First-principles data

[Mn(C3H2O4)(OH)(H2O)3]⁻ in aqueous solution (trigonal bipyramidal, sextet, ligand bound by 1 carboxyl O; ligand, in any protonation state: malonate) was studied in ωB97M-V/SMD//B3LYP-D4 with no outer waters, where its q_IAO(Mn) equals 1.43 e, its malonate group charge from IAO analysis equals -1.67 e, its net charge of the coordinated OH group in the intrinsic atomic orbital basis equals -0.79 e, its average IAO charge per water ligand equals 0.01 e, its charge of the most positive hydrogen atom in the intrinsic atomic orbital basis equals 0.428 e and its Nα − Nβ on Mn equals 4.78.